First-principles data

Task: estimate the DFT-LDA result for thiospinel Ni₂CoS₄.
Answer: density of states within about 0.4 eV of the Fermi energy 0.568 states/eV per atom

Task: estimate the DFT (PBEsol) result for HfZr2NbO8 in R-3m (at 7.5 GPa) (remark: doubtful).
Answer: density of states within about 0.4 eV of the Fermi energy 0.314 states/eV per atom

Task: estimate the rSCAN result for monoclinic Ti₅HfC₃N₃ in Cm, no. 8.
Answer: density of states within about 0.4 eV of the Fermi energy 0.298 states/eV per atom

Q: What does DFT (PBE) give for Nb2TiVO8 in Cm (+1.5% uniaxial strain along [001], other dimensions held)?
A: The density of states within about 0.4 eV of the Fermi energy is 0.399 states/eV per atom, the spin polarisation near the Fermi level is 53.26 % and the max. atomic spin moment ms is 1.717 Bohr magnetons.

Task: estimate the AM05 result for Nb8C5 in R-3m.
Answer: density of states within about 0.4 eV of the Fermi energy 0.482 states/eV per atom

Task: estimate the r2SCAN+D3(BJ)+SOC result for trigonal NbTa₂Si₃C₆ in P3m1, no. 156.
Answer: density of states within about 0.4 eV of the Fermi energy 0.307 states/eV per atom

Task: estimate the DFT-LDA result for orthorhombic MnB₄ (manganese boride) in Pnnm, no. 58 (ferromagnetic).
Answer: density of states within about 0.4 eV of the Fermi energy 0.280 states/eV per atom, spin polarisation near the Fermi level 3.18 % and max. atomic spin moment ms 0.401 Bohr magnetons

Task: estimate the r2SCAN meta-GGA result for orthorhombic ordered Hf₀.₅Zr₀.₅NbO₄ in Amm2, no. 38 (+2% biaxial strain parallel to (001)) (remark: doubtful: the average over energy may be far from the value at the Fermi level itself, and can even change the other way).
Answer: density of states within about 0.4 eV of the Fermi energy 0.541 states/eV per atom